We ran r2SCAN on FeBe3 [P3m1] and found that its largest atomic moment is 2.39 μB, its magnetisation is 0.00 T, its size of the spin polarisation at Fermi level is 0.0 % and its lead of parallel spins over the best other order is -12 meV per magnetic atom. When ilmenite MnNiO3 is calculated with PBE+U, the largest atomic moment is 2.70 μB, the magnetisation is 0.23 T and the lead of parallel spins over the best other order is -27 meV per magnetic atom. Measurements on it find an ordered moment of 2.2 μB (for Mn, neutron diffraction) and a saturation magnetisation of 0.126 T (ilmenite, 298 K). When CuNa4P2 [R-3m, No. 166] is calculated with r2SCAN, the largest atomic moment is 0.14 μB, the magnetisation is 0.05 T, the size of the spin polarisation at Fermi level is 1 % and the lead of parallel spins over the best other order is 5 meV per magnetic atom. When Sr2CrB2O6 [C2/m, No. 12] is calculated with r²SCAN+rVV10 (remark: the magnetic order is undecided), the largest atomic moment is 3.10 μB, the magnetisation is 0.37 T and the lead of parallel spins over the best other order is 0.0 meV per magnetic atom. We ran r2SCAN on CoHf3 [I-42m, No. 121] and found that its largest atomic moment is 0.12 μB, its magnetisation is 0.05 T, its size of the spin polarisation at Fermi level is 5 % and its lead of parallel spins over the best other order is 1 meV per magnetic atom. When WTeCl7 [C2/m, No. 12] is calculated with r²SCAN+rVV10, the largest atomic moment is 0.95 μB, the magnetisation is 0.00 T and the lead of parallel spins over the best other order is -84 meV per magnetic atom. When Li6Mn3Sn5O16 [P1] is calculated with r²SCAN+U, the largest atomic moment is 4.18 μB, the magnetisation is 0.00 T and the lead of parallel spins over the best other order is -16 meV per magnetic atom. We ran r²SCAN+U+rVV10 on TcMnO3 [P-1, No. 2] and found that its largest atomic moment is 4.02 μB, its magnetisation is 0.00 T and its lead of parallel spins over the best other order is -110 meV per magnetic atom.